{"compound": "Rh-on-Rh(111) thermal ALD (precursor: Rh(COD)(acac), reactant: NH3)", "system": "doses: 10 Pa for 2 s then 100 Pa for 10 s, with 5 s purges, acac: acetylacetonate, cod: 1,5-cyclooctadiene", "method": "a mean-field microkinetic model on RPBE//rev-vdW-DF2 (worse than guessing on published processes)", "remark": "this model missed its lab check; the model has no sink for the precursor's carbon, so any that stays limits growth; no growth of Rh; that may be false, as this functional puts deposition too far uphill", "net Rh growth per cycle at 100 °C [atoms/nm²]": 0.00, "net Rh growth per cycle at 200 °C [atoms/nm²]": 0.00, "net Rh growth per cycle at 300 °C [atoms/nm²]": 0.00, "net Rh growth per cycle at 400 °C [atoms/nm²]": 0.00}